First-principles data

- amorphous Ni₅₅Hf₂₅Zr₂₀ alloy: DFT-r2SCAN (remark: a learned potential made the glass; this method failed its lab check) sum of electronic and vibrational thermal conductivities at 300 K 4.63 W m⁻¹ K⁻¹, charge-carrier thermal conductivity at 300 K 4.11 W m⁻¹ K⁻¹, phonon thermal conductivity at 300 K 0.52 W m⁻¹ K⁻¹
- amorphous Ti58Mo24Si12W6: DFT-r2SCAN (remark: a learned potential made the glass; this method failed its lab check) sum of electronic and vibrational thermal conductivities at 300 K 5.12 W m⁻¹ K⁻¹, charge-carrier thermal conductivity at 300 K 4.43 W m⁻¹ K⁻¹, phonon thermal conductivity at 300 K 0.69 W m⁻¹ K⁻¹
- amorphous Mo₄₆B₃₄Al₂₀ alloy: DFT-r2SCAN (remark: a learned potential made the glass; this method failed its lab check) sum of electronic and vibrational thermal conductivities at 300 K 4.15 W m⁻¹ K⁻¹, charge-carrier thermal conductivity at 300 K 3.52 W m⁻¹ K⁻¹, phonon thermal conductivity at 300 K 0.63 W m⁻¹ K⁻¹
- amorphous Zr₇₅Ni₂₅ alloy: DFT-r2SCAN (remark: a learned potential made the glass; this method failed its lab check) sum of electronic and vibrational thermal conductivities at 300 K 5.33 W m⁻¹ K⁻¹, charge-carrier thermal conductivity at 300 K 4.71 W m⁻¹ K⁻¹, phonon thermal conductivity at 300 K 0.61 W m⁻¹ K⁻¹